Ru(0001) fully covered with fcc-site H, adsorbed atomic H, adsorbate coverage of 0.99 per nm² by r²SCAN on r²SCAN+rVV10 geometries → WF after adsorption 4.95 eV
Ir(111), with a quarter layer of O in fcc hollows (2×2), intact adsorbed OH, coverage 0.98 per nm² by r²SCAN on r²SCAN+rVV10 geometries → WF after adsorption 5.78 eV
p(2×1)-O/Mo(110) (0.5 ML, threefold hollow), intact adsorbed HfI4, adsorbate coverage of 0.89 per nm² by r²SCAN on r²SCAN+rVV10 geometries → WF after adsorption 5.09 eV
bare TiN(100), adsorbed product of the step HfCp(NMe2)3 → Hf(C5H5)(NMe2)2* + NMe2*, coverage 0.86 per nm² by r²SCAN on r²SCAN+rVV10 geometries (remark: the program warned about the relaxation's electronic state; the product may have lower forms) → WF after adsorption 2.36 eV
bare NiSi (010) substrate (Pnma axes, b < a, c), intact adsorbed CF, adsorbate coverage of 0.89 per nm² by r²SCAN on r²SCAN+rVV10 geometries (remark: the thin slab distorts; the surface is metastable, as it has a lower form; a bond of the surface opens) → WF after adsorption 5.10 eV
pristine CoSi$_2$(111) terminated by a complete Si–Co–Si triple layer, intact adsorbed BCl3, adsorbate coverage of 0.91 per nm² by r²SCAN on r²SCAN+rVV10 geometries (remark: at best metastable, as a reacted form is lower) → WF after adsorption 4.84 eV